Calculated properties

transition-state theory on r2SCAN+rVV10 run on Ru(10-10) with 6.5 Cl/nm² on the terrace, etch step *RuOCl + *Cl → RuOCl2(g) (the Ru is an adatom, and takes Cl from the terrace), 0.92 nm² supercell (remark: not checked against measurements; r2SCAN+rVV10's magnetism here may be an artefact; the products lie above the transition state; the saddle may be that of another motion) finished: log10 of the rate constant of crossing the barrier in s⁻¹ (25 °C) = 6.1, log10 of the rate constant of crossing the barrier in s⁻¹ (250 °C) = 9.2, log10 of the rate constant of crossing the barrier in s⁻¹ (600 °C) = 10.8
LDA on r2SCAN+rVV10 geometries run on freestanding Hf0.5Zr0.5O2 membrane with (100) faces and 4 cation layers, derived from the polar oIII polymorph (Pca2_1), 2 H2O adsorbed for every 26 Å² of each face, alternately stacked Hf and Zr planes, polar direction parallel to c (remark: not checked against measurements) finished: energy relative to the bulk monoclinic (P21/c) phase and free H2O at 0 K = -146.6 meV per cation
r2SCAN with HSE06 band edges run on hafnon (HfSiO4), W at the Si position (W(Si)), atoms exchanged with reservoirs of the pure elements (remark: not checked against measurements) finished: formation energy with Fermi level in mid gap = 5.55 eV, most stable charge with Fermi level in mid gap = 1 e
r²SCAN run on amorphous Ga-Zn oxide (Ga:Zn = 1:5), Zn atom (bonded to 4 O; 3.24 Å from the defect) at an O vacancy holding one H (charge +1; as H on metal; the missing O was bonded to 1 Ga and 2 Zn; nearest metals Zn at 1.7 Å, Zn at 1.9 Å, Ga at 2.4 Å, Zn at 2.8 Å and Zn at 2.8 Å) (remark: such values missed their lab check; a learned potential made the glass) finished: quadrupole coupling C_Q of ⁶⁷Zn = -14.8 MHz, field-gradient asymmetry η = 0.58